Computed values

Task: estimate the GGA-PBEsol result for VPd$_2$Zn in P4/mmm, #123 (using the VPd$_2$Au cell parameters).
Answer: (ρλ)_ab 10.80 10⁻¹⁶ Ω m² and out-of-plane (c-axis) ρλ product 11.16 10⁻¹⁶ Ω m²

Task: estimate the GGA-PBEsol result for Zr$_2$VZn in P4/mmm, #123 (using the Ti$_2$VZn cell parameters).
Answer: (ρλ)_ab 6.344 10⁻¹⁶ Ω m² and out-of-plane (c-axis) ρλ product 10.21 10⁻¹⁶ Ω m²

Q: What does r²SCAN give for CuZrSe2 in P-3m1?
A: The (ρλ)_ab is 11.44 10⁻¹⁶ Ω m² and the out-of-plane (c-axis) ρλ product is 94.57 10⁻¹⁶ Ω m².

Task: estimate the r²SCAN result for SnGe in P-3m1 (at 2 GPa).
Answer: (ρλ)_ab 43.83 10⁻¹⁶ Ω m² and out-of-plane (c-axis) ρλ product 84.17 10⁻¹⁶ Ω m²

Q: What does r²SCAN give for YRuGa in P-6m2, #187?
A: The (ρλ)_ab is 8.743 10⁻¹⁶ Ω m² and the out-of-plane (c-axis) ρλ product is 23.93 10⁻¹⁶ Ω m².

Task: estimate the r²SCAN result for VAu in P4/mmm (on the lattice of VPt).
Answer: (ρλ)_ab 5.209 10⁻¹⁶ Ω m² and out-of-plane (c-axis) ρλ product 9.345 10⁻¹⁶ Ω m²

Q: What does GGA-PBEsol give for Nb$_3$Ru in P4/mmm, #123?
A: The (ρλ)_ab is 8.852 10⁻¹⁶ Ω m² and the out-of-plane (c-axis) ρλ product is 10.72 10⁻¹⁶ Ω m².

Q: What does r²SCAN give for RhPd in P-6m2, #187 (using the PtPd cell parameters) (remark: doubtful: the cells may be in different spin or electronic states, so their differences needn't come from the stated change)?
A: The (ρλ)_ab is 6.082 10⁻¹⁶ Ω m² and the out-of-plane (c-axis) ρλ product is 6.962 10⁻¹⁶ Ω m².

Q: What does r²SCAN give for NbRu$_2$ in I4/mmm, #139?
A: The (ρλ)_ab is 6.973 10⁻¹⁶ Ω m² and the out-of-plane (c-axis) ρλ product is 16.77 10⁻¹⁶ Ω m².

Task: estimate the GGA-PBEsol result for PdNiSi in P4$_2$/mmc, #131.
Answer: (ρλ)_ab 14.78 10⁻¹⁶ Ω m², out-of-plane (c-axis) ρλ product 6.636 10⁻¹⁶ Ω m², Poisson's ratio (Hill) 0.359, aggregate compressional wave velocity V$_P$ 5.748 km s⁻¹, isotropic aggregate V$_S$ 2.694 km s⁻¹ and elastic Debye temperature θ$_D$ 377.6 K

Task: estimate the r²SCAN result for LaY$_2$Cd in P4/mmm, #123 (using the LaY$_2$In cell parameters).
Answer: (ρλ)_ab 13.30 10⁻¹⁶ Ω m² and out-of-plane (c-axis) ρλ product 19.94 10⁻¹⁶ Ω m²

Q: What does GGA-PBEsol give for Hf$_4$PtPd in P4/mmm, #123?
A: The (ρλ)_ab is 11.65 10⁻¹⁶ Ω m², the out-of-plane (c-axis) ρλ product is 14.57 10⁻¹⁶ Ω m², the Poisson's ratio (Hill) is 0.310, the aggregate compressional wave velocity V$_P$ is 4.067 km s⁻¹, the isotropic aggregate V$_S$ is 2.135 km s⁻¹ and the elastic Debye temperature θ$_D$ is 267.2 K.

Q: What does GGA-PBEsol give for Ta$_2$Ir in I4/mmm, #139 (using the Zr$_2$Ir cell parameters)?
A: The (ρλ)_ab is 7.317 10⁻¹⁶ Ω m² and the out-of-plane (c-axis) ρλ product is 10.07 10⁻¹⁶ Ω m².

Q: What does GGA-PBEsol give for VTa in P4/nmm?
A: The (ρλ)_ab is 4.334 10⁻¹⁶ Ω m² and the out-of-plane (c-axis) ρλ product is 4.681 10⁻¹⁶ Ω m².

Q: What does GGA-PBEsol give for HfTiZnCu in P4mm, #99 (using the HfTiAuCu cell parameters)?
A: The (ρλ)_ab is 13.19 10⁻¹⁶ Ω m² and the out-of-plane (c-axis) ρλ product is 43.65 10⁻¹⁶ Ω m².

Q: What does r²SCAN give for V$_2$C in R-3m, #166 (using the Mo$_2$C cell parameters)?
A: The (ρλ)_ab is 17.26 10⁻¹⁶ Ω m² and the out-of-plane (c-axis) ρλ product is 11.99 10⁻¹⁶ Ω m².

Task: estimate the GGA-PBEsol result for trigonal BaSi$_2$ in P-3m1, #164.
Answer: (ρλ)_ab 18.32 10⁻¹⁶ Ω m² and out-of-plane (c-axis) ρλ product 24.35 10⁻¹⁶ Ω m²

Q: What does r²SCAN give for AuPd$_3$ in I4/mmm, #139 (using the AuCu$_3$ cell parameters)?
A: The (ρλ)_ab is 6.502 10⁻¹⁶ Ω m² and the out-of-plane (c-axis) ρλ product is 7.134 10⁻¹⁶ Ω m².

Task: estimate the GGA-PBEsol result for CaCu$_2$GeSi in I4mm, #107.
Answer: (ρλ)_ab 14.05 10⁻¹⁶ Ω m², out-of-plane (c-axis) ρλ product 9.477 10⁻¹⁶ Ω m², Poisson's ratio (Hill) 0.272, aggregate compressional wave velocity V$_P$ 5.485 km s⁻¹, isotropic aggregate V$_S$ 3.072 km s⁻¹ and elastic Debye temperature θ$_D$ 401.4 K

Task: estimate the r²SCAN result for Au$_2$AgSn in P4/mmm, #123.
Answer: (ρλ)_ab 12.27 10⁻¹⁶ Ω m² and out-of-plane (c-axis) ρλ product 11.68 10⁻¹⁶ Ω m²

Q: What does r²SCAN give for Y$_2$PdGa in P4/mmm, #123?
A: The (ρλ)_ab is 15.84 10⁻¹⁶ Ω m² and the out-of-plane (c-axis) ρλ product is 20.79 10⁻¹⁶ Ω m².

Q: What does r²SCAN give for TiCu$_2$Ag in P4mm, #99?
A: The (ρλ)_ab is 7.418 10⁻¹⁶ Ω m² and the out-of-plane (c-axis) ρλ product is 14.27 10⁻¹⁶ Ω m².

Q: What does GGA-PBEsol give for CoNiSn4 in P4/mmm?
A: The (ρλ)_ab is 14.49 10⁻¹⁶ Ω m², the out-of-plane (c-axis) ρλ product is 17.30 10⁻¹⁶ Ω m², the Poisson's ratio (Hill) is 0.303, the aggregate compressional wave velocity V$_P$ is 4.384 km s⁻¹, the isotropic aggregate V$_S$ is 2.329 km s⁻¹ and the elastic Debye temperature θ$_D$ is 288.7 K.

Q: What does r²SCAN give for InRhTe$_2$ in R-3m, #166 (using the AuRhTe$_2$ cell parameters)?
A: The (ρλ)_ab is 16.82 10⁻¹⁶ Ω m² and the out-of-plane (c-axis) ρλ product is 36.65 10⁻¹⁶ Ω m².

Q: What does r²SCAN give for bcc Li (under uniaxial strain of -1.2% in the [001] direction)?
A: The (ρλ)_ab is 9.676 10⁻¹⁶ Ω m², the out-of-plane (c-axis) ρλ product is 9.655 10⁻¹⁶ Ω m², the strain energy is -0.028 meV/atom and the uniaxial stress (tension positive) is 0.041 GPa.

Task: estimate the r²SCAN result for Zr$_2$CuAl in I4/mmm, #139.
Answer: (ρλ)_ab 15.85 10⁻¹⁶ Ω m² and out-of-plane (c-axis) ρλ product 17.08 10⁻¹⁶ Ω m²

Task: estimate the r²SCAN result for BePd$_2$ in I4/mmm, #139.
Answer: (ρλ)_ab 8.872 10⁻¹⁶ Ω m² and out-of-plane (c-axis) ρλ product 10.05 10⁻¹⁶ Ω m²

Q: What does optB88-vdW give for WC-type MoP (ε$_{biax}$ = +1.5% in the (0001) plane)?
A: The (ρλ)_ab is 12.94 10⁻¹⁶ Ω m², the out-of-plane (c-axis) ρλ product is 9.294 10⁻¹⁶ Ω m², the strain energy is 7.056 meV/atom and the mean biaxial stress (tension positive) is 5.202 GPa.

Task: estimate the GGA-PBEsol result for Ta$_2$WNb$_2$ in I4mm, #107.
Answer: (ρλ)_ab 4.601 10⁻¹⁶ Ω m², out-of-plane (c-axis) ρλ product 6.453 10⁻¹⁶ Ω m², Poisson's ratio (Hill) 0.388, aggregate compressional wave velocity V$_P$ 4.481 km s⁻¹, isotropic aggregate V$_S$ 1.916 km s⁻¹ and elastic Debye temperature θ$_D$ 250.1 K

Q: What does r²SCAN give for ScPd$_2$Ag in P4/mmm, #123 (using the ScPd$_2$Cu cell parameters)?
A: The (ρλ)_ab is 41.41 10⁻¹⁶ Ω m² and the out-of-plane (c-axis) ρλ product is 50.14 10⁻¹⁶ Ω m².

Q: What does GGA-PBEsol give for CoNi2InSb in P3m1?
A: The (ρλ)_ab is 7.414 10⁻¹⁶ Ω m², the out-of-plane (c-axis) ρλ product is 25.80 10⁻¹⁶ Ω m², the Poisson's ratio (Hill) is 0.330, the aggregate compressional wave velocity V$_P$ is 4.936 km s⁻¹, the isotropic aggregate V$_S$ is 2.487 km s⁻¹ and the elastic Debye temperature θ$_D$ is 336.1 K.

Task: estimate the GGA-PBEsol result for MoAs in P4/nmm.
Answer: (ρλ)_ab 8.555 10⁻¹⁶ Ω m² and out-of-plane (c-axis) ρλ product 10.47 10⁻¹⁶ Ω m²